Calculated properties

La3Ga4Cl (No. 140) / r2SCAN / calculated band gap: 0.00 eV
BaAg2SiSe4 (No. 23) / DD-r2SCANH with spin-orbit coupling / calculated band gap: 1.59 eV [experimental value: BaAg2SiSe4 (tetragonal, I-42m): band gap 1.83 eV]